Relaxed structures from a DFT study of these cases:
- an O vacancy with added F near the interface of Al2O3 on Al0.25Ga0.75N(0001)
- an O vacancy near the interface of Al2O3 on Al0.25Ga0.75N(0001)

They can include metastable forms and reference structures, such as a clean host or a free molecule. Learned potentials proposed many of the starting structures, and made any amorphous part.

A periodic cell (Al71FGa56H4N75O78, charge +1), relaxed in HSE06:
285
Lattice="11.4785 0 0 -0.4415 11.47 0 -0.3357 -0.4538 23.5157" pbc="T T T"
N 3.485 0.885 0.019
N 5.575 3.156 0.029
N 2.532 4 0.128
N 10.98 4.797 0.13
N 0.801 10.094 0.072
N 0.362 1.679 0.205
N 8.747 2.372 0.172
N 4.693 6.296 0.212
N 6.924 8.574 0.152
N 6.538 0.152 0.321
N 1.737 7.088 0.29
N 10.041 7.839 0.313
N 3.941 9.337 0.262
N 9.111 10.911 0.324
Al 5.165 1.442 0.739
Ga 2.185 2.18 0.738
Ga 7.352 3.688 0.688
Ga 6.538 6.728 0.734
Ga 10.503 3.007 0.775
Ga 4.319 4.459 0.771
Ga 1.239 5.262 0.832
Ga 9.573 5.98 0.773
Ga 2.561 10.63 0.779
Ga 10.955 11.339 0.818
Al 8.287 0.7 0.901
Al 3.482 7.583 0.867
Ga 0.366 8.355 0.874
Ga 8.667 9.085 0.897
Al 5.66 9.823 0.87
N 5.17 1.385 2.674
N 2.153 2.167 2.706
N 10.518 2.967 2.714
N 7.398 3.719 2.67
N 4.318 4.483 2.722
N 9.604 6.006 2.731
N 6.529 6.784 2.694
N 3.397 7.56 2.745
N 5.662 9.878 2.746
N 2.548 10.666 2.731
N 8.239 0.674 2.767
N 1.243 5.303 2.772
N 0.39 8.303 2.801
N 8.721 9.082 2.804
N 10.944 11.367 2.754
Al 6.501 0.173 3.346
Al 3.441 0.928 3.348
Ga 5.638 3.187 3.323
Ga 4.758 6.278 3.345
Ga 0.366 1.693 3.367
Ga 8.736 2.469 3.357
Ga 2.552 3.972 3.356
Ga 10.947 4.749 3.382
Ga 7.832 5.497 3.351
Al 1.683 7.043 3.39
Ga 10.062 7.795 3.38
Ga 6.953 8.561 3.401
Ga 3.867 9.364 3.359
Ga 0.805 10.114 3.41
Ga 9.162 10.88 3.401
N 6.521 0.172 5.241
N 3.405 0.894 5.259
N 0.313 1.718 5.317
N 8.782 2.472 5.31
N 5.647 3.209 5.275
N 2.546 3.973 5.301
N 10.925 4.706 5.337
N 7.811 5.539 5.3
N 4.799 6.311 5.3
N 1.665 7.034 5.281
N 10.034 7.831 5.327
N 6.989 8.553 5.347
N 3.84 9.384 5.303
N 0.824 10.124 5.348
N 9.172 10.832 5.346
Ga 8.285 0.676 5.927
Ga 5.177 1.425 5.904
Al 10.504 2.956 5.948
Ga 7.416 3.73 5.918
Ga 4.323 4.503 5.892
Ga 9.603 6.022 5.924
Al 6.531 6.799 5.91
Ga 3.432 7.577 5.918
Ga 0.346 8.323 5.942
Al 8.734 9.078 5.932
Ga 5.634 9.862 5.917
Al 2.552 10.629 5.93
Ga 11.388 -0.085 5.969
Ga 2.098 2.189 5.952
Ga 1.222 5.25 5.954
N 4.273 4.494 7.831
N 6.535 6.803 7.795
N 8.754 9.095 7.825
N 2.569 10.605 7.828
N -0.056 -0.052 7.922
N 8.286 0.704 7.883
N 5.162 1.444 7.853
N 2.06 2.226 7.926
N 10.499 2.904 7.857
N 7.439 3.699 7.867
N 1.252 5.224 7.926
N 9.618 6.01 7.862
N 3.435 7.62 7.868
N 0.348 8.313 7.888
N 5.588 9.873 7.861
Ga 5.629 3.234 8.44
Ga 4.761 6.297 8.415
Ga 6.963 8.614 8.439
Ga 6.503 0.19 8.502
Ga 3.398 0.92 8.511
Al 0.331 1.689 8.543
Al 8.75 2.448 8.46
Al 2.574 3.97 8.48
Ga 10.908 4.717 8.505
Ga 7.842 5.521 8.469
Ga 1.681 7.051 8.508
Ga 10.058 7.791 8.507
Al 3.859 9.376 8.47
Ga 0.811 10.093 8.538
Ga 9.195 10.884 8.5
N 8.777 2.471 10.343
N 4.77 6.279 10.334
N 5.606 3.271 10.376
N 2.653 3.982 10.392
N 7.812 5.536 10.416
N 6.941 8.696 10.373
N 3.855 9.413 10.367
N 9.216 10.883 10.446
N 6.463 0.205 10.464
N 3.37 0.892 10.48
N 0.304 1.684 10.494
N 10.875 4.699 10.475
N 1.694 7.027 10.483
N 10.062 7.76 10.453
N 0.852 10.045 10.503
Ga 7.407 3.716 10.918
Ga 1.233 5.199 10.892
Ga 5.127 1.514 11.026
Al 10.458 2.934 11.04
Al 4.385 4.563 10.985
Ga 6.505 6.865 10.959
Ga 3.496 7.597 10.971
Ga 8.749 9.108 10.998
Al 5.596 9.906 10.983
Ga 8.284 0.688 11.056
Ga 2.087 2.23 11.06
Ga 0.34 8.256 11.142
Al 2.555 10.602 11.11
Ga -0.058 -0.181 11.178
Ga 9.538 6.01 11.169
H 8.324 0.718 12.596
O 4.737 4.766 12.75
O 1.14 4.986 12.725
O 6.603 7.344 12.725
O 5.338 9.9 12.725
O 4.745 2.028 12.845
O 7.341 3.373 12.755
O 3.878 7.477 12.775
O 9.073 8.963 12.822
O 10.407 2.979 12.87
O 2.596 10.795 12.91
O 1.88 2.423 12.987
O 9.004 6.113 13.007
O 0.231 7.882 13.049
O -0.237 10.738 12.989
Al 5.694 3.393 13.622
Al 8.161 7.65 13.553
Al 8.764 2.857 13.748
Al 0.521 3.544 13.658
Al 5.324 8.288 13.687
Al 3.987 6.037 13.799
Al 0.826 6.374 13.78
Al 4.173 10.727 13.822
Al 10.582 9.21 13.93
Al 3.333 2.164 13.977
Al 1.142 11.165 14.188
O 8.692 1.289 14.626
O -0.374 5.39 14.62
O 2.399 6.173 14.649
O 5.544 0.399 14.807
O 4.148 3.539 14.839
Al 9.325 5.709 14.792
O 6.964 8.557 14.754
O 5.097 6.777 14.921
O 4.247 9.304 14.862
O 3.097 0.701 15
O 9.564 7.601 14.999
O 0.435 0.806 15.067
O 6.686 2.921 15.091
O 9.026 3.957 15.061
O 0.749 9.66 15.125
O 9.485 10.194 15.113
Al 10.164 0.446 15.259
Al 7.043 1.091 15.42
O 0.827 3.358 15.397
O 7.518 5.852 15.55
Al 8.014 9.535 15.826
Al 6.503 7.24 16.004
Al 7.504 4.141 16.188
Al 4.513 0.754 16.338
Al -0.131 4.743 16.33
Al 2.347 6.343 16.417
O 7.279 11.006 16.391
Al 0.539 1.934 16.548
Al 4.025 9.025 16.546
Al 4.357 3.866 16.575
O 2.508 8.097 16.733
O 10.303 1.269 16.792
O 9.74 5.689 16.843
Al 0.986 9.108 16.765
O 0.748 6.113 16.914
Al 9.62 7.464 16.905
O 6.152 1.328 17.025
O 7.975 8.188 16.996
O 3.829 2.271 17.127
O 5.93 4.418 17.248
O 5.308 7.953 17.233
O 3.275 5.118 17.285
O 10.808 8.746 17.302
O 3.948 10.66 17.291
O -0.224 3.403 17.549
O 8.479 3.711 17.694
Al 7.166 0.275 17.903
Al 9.605 2.387 17.949
O 1.513 1.345 18
O 1.558 9.812 18.359
Al 9.089 5.234 18.587
O 8.468 1.102 18.657
Al 3.239 2.231 18.783
O 9.693 7.098 18.889
Al 5.046 7.586 18.947
Al 10.287 9.214 18.959
Al 1.518 -0.073 19.092
Al 5.857 4.54 19.054
O 5.9 10.707 19.081
O 2.106 3.6 19.198
Al 2.9 5.235 19.223
O 8.69 10.01 19.222
Al 4.071 10.577 19.189
O -0.631 10.924 19.165
Al 0.275 3.353 19.327
O 4.631 5.922 19.299
O 3.734 8.747 19.27
O 1.685 6.587 19.355
Al 9.844 0.384 19.535
O 3.39 0.532 19.47
O 10.552 2.05 19.474
O 10.667 4.845 19.494
Al 1.932 8.384 19.521
O 4.798 3.155 19.551
O 7.517 5.041 19.681
Al -0.179 6.573 19.657
Al 7.107 9.596 19.698
O 6.476 8.003 19.845
O 0.101 8.427 19.952
O 1.569 -0.31 21.018
O 0.56 3.506 21.212
O 2.982 5.067 21.172
O 3.984 10.561 21.199
O 9.274 0.51 21.272
O 6.903 2.58 21.298
O 2.028 8.627 21.34
O 3.395 2.214 21.446
Al 5.144 2.925 21.443
O 5.65 4.719 21.441
O 10.834 6.296 21.447
O 9.108 3.68 21.48
Al 7.449 4.442 21.464
O 7.2 9.719 21.478
Al 3.168 0.39 21.553
F 8.116 7.127 21.555
O 4.769 7.595 21.601
O 10.048 9.251 21.629
Al 0.483 9.567 21.637
Al 10.658 4.481 21.736
Al 8.484 2.026 21.819
Al 2.228 3.567 21.763
Al 6.534 8.074 21.755
Al 4.385 5.858 21.865
Al 3.635 8.964 21.916
Al 9.768 7.533 22.03
Al 8.729 10.393 22.026
H 0.033 1.208 22.702
H 6.225 -0.356 22.816
H 1.374 6.654 22.787
N 7.519 5.005 23.469
